Calculated properties

Formula & Symmetry & System & Theory & Remark & Result \\
\hline
ZnS & F-43m & O on S's site at the perfect screw dislocation, Burgers vector 1/2⟨110⟩, line along ⟨110⟩, core structure: shuffle set, in the middle of a six-membered ring, one defect per 15.2 Å of line & HSE06 on r²SCAN geometries & not checked against measurements & equilibrium charge state q at the dislocation core for EF = E_VBM + Eg/2 0.00 e; stable q (bulk site, EF − EV = Eg/2) 0.00 e; core-site defect level (+2/0) above bulk Ev 0.56 eV; core-site defect level (0/-2) above bulk Ev 2.96 eV \\
amorphous indium silicon zinc oxide (In:Si:Zn = 3:1:2 in atomic ratio) with interstitial hydrogen & - & N = 145 atoms, sample 5 & hybrid DFT (HSE06) & a learned potential made the glass; not checked against measurements; the RPA puts such levels lower in energy & (+1/-1) CTL below the CBM (minimum-energy site for each charge, hydridic H only at -1) -0.76 eV; defect level +1/-1 below EC (positive = below the CBM), with each charge state at its minimum-energy site -0.38 eV \\